zinc orthostannate (P4$_{1}$22, tetragonal), magnesium atom occupying a tin lattice site by HSE06 (remark: a charge may not be stable; the carriers may be the host's own; the host's gap may be too narrow) → double donor level (+/2+) above E$_{v}$ 0.14 eV, double donor level (+/2+) below E$_{c}$ 3.17 eV
Co on W's site beside an adatom of H in free-standing monolayer 2H-WSe2 by HSE06 (remark: such values missed their lab check) → double acceptor level (2-/-) above E$_{v}$ 2.15 eV, double acceptor level (2-/-) below E$_{c}$ -0.07 eV, absolute (-1/-2) transition level (vacuum level = 0) -3.33 eV
β-gallium oxide, nitrogen-vacancy pair ($\mathrm{N_{O}}$–$\mathrm{v_{Ga}}$), CN(Ga site) = 4 O at 1.84 Å on average, CN(O site) = 3 Ga at 1.87 Å on average, total moment 0 μ_B in the +2 charge state and 1 μ_B in the +1 charge state by DD-r2SCAN (remark: one charge is never the lowest (negative U); the same atoms are lower as another defect; it has rearranged away from the named sites) → double donor level (+/2+) above E$_{v}$ 3.19 eV, double donor level (+/2+) below E$_{c}$ 2.35 eV
monoclinic hafnium oxide (P2$_{1}$/c, monoclinic), indium-hydrogen pair ($\mathrm{In_{Hf}}$–$\mathrm{H_{i}}$), spin state with total moment 1 μB for defect charge -1 and 0 μB for defect charge -2, metastable form of the defect at charge -2 by HISS (remark: one charge is never the lowest (negative U); the pair isn't bound at some charges; this method missed its lab check) → double acceptor level (2-/-) above E$_{v}$ 6.55 eV, double acceptor level (2-/-) below E$_{c}$ 0.02 eV